Calculated properties

diffusion of F along the (10-11)[1-210] symmetric tilt GB in hcp Ru; PBEsol (remark: the same calculation in r2SCAN missed its lab check); vacancy-mediated migration barrier of substitutional F on Ru sites along [1-210], as an F–vacancy pair 2.65 eV; vacancy-mediated migration barrier of substitutional F on Ru sites along [10-1-2], as an F–vacancy pair 3.29 eV; interstitial F migration energy along [1-210] 0.48 eV; interstitial F migration energy along [10-1-2] 1.76 eV